Calculated properties

crystal	case	method	shortest Mo-Ru distance from the solute [Å]	shortest Mo-Al distance from the solute [Å]	Q_Bader(Mo solute) [e]	m_Hirshfeld of the Mo solute [μB]	Voronoi volume of the Mo solute [Å^3]
Σ5 (310)[001] symmetric tilt coincidence-site-lattice boundary in CsCl-type RuAl with Mo occupying the Ru site	lowest-energy site, one solute atom per 0.84 nm²	r2SCAN	2.49	2.53	0.16	0.00	15.3